{"formula": "free-standing (001) slab of polar orthorhombic (Pca21) HfO2 with 6 cation layers", "case": "polar axis c, 1×2 cell, with 2 × (OH⁻ added on the positive face and H⁺ added on the negative face), doped with 2 La for Hf and 1 O vacancy per 52 Å² cell, dopants in the outermost cation layer at the polarization's negative face", "xc": "r2SCAN on r2SCAN+rVV10 geometries", "remark": "the same calculation in r2SCAN+rVV10 missed its lab check; includes a lasting rearrangement of the host; the doped film is only metastable with the dopants in the middle", "segregation energy E_seg relative to the centre of the film (negative if favourable) [eV per La]": -1.027}